{"formula": "SiH2Cl2 + PH3 → PH2SiH2Cl + HCl (gas-phase protonolysis)", "xc": "ωB97X-D3(BJ)", "Si-P bond length in the first product (bond formed by the reaction) [angstrom]": 2.23, "Si-P Mayer BO (bond formed, product 1)": 1.08, "Hirshfeld atomic charge of silicon in product 1 [e]": 0.28, "length of the newly formed H–Cl bond in the second product [angstrom]": 1.28, "Mayer bond index for the H-Cl bond formed in the second product": 0.99}
{"formula": "the first transition state in the aqueous cleavage of the Si-P bond of SiH2(OH)-PH2 (a cluster model of phosphorus-doped silicon) by HF2⁻ with NH4⁺", "case": "3 further explicit waters, etchant at 1 mol/L, its parts already together, associative path; at this point: Si-F forms and 2 H transfers", "xc": "B3LYP-D4/C-PCM", "Si-P bond distance (bond to the leaving group) [angstrom]": 2.269, "magnitude of the imaginary frequency ν‡ [1/cm]": 139, "forming Si–F bond distance [angstrom]": 2.492, "angle θ between the incipient bond and the bond to the leaving group (LG) [deg]": 77}